First-principles data

Formula; Symmetry; System; Method; Remark; Ionization potential (IP) of the highest occupied state for the Sn-decorated surface [eV]
elemental silicon; Fd-3m, No. 227; brittle cleavage along a (111) sheet of Sn solutes occupying Si lattice sites, 1.95 Sn per nm² or 1 per 4 primitive cells of the plane, neutral cell, cut between atomic planes 2.36 Å apart, with Sn on the relaxed surface after cleaving; r2SCAN meta-GGA; "may depend on the slab's thickness; may be a surface state"; 4.76